Ge2TeS6 (space group C2) was studied in r2SCAN+rVV10, where its ρ_calc equals 3.20 g/cm³, its ΔE vs. competing phases equals 36 meV atom⁻¹ and its energy of cohesion equals 3.46 eV per atom.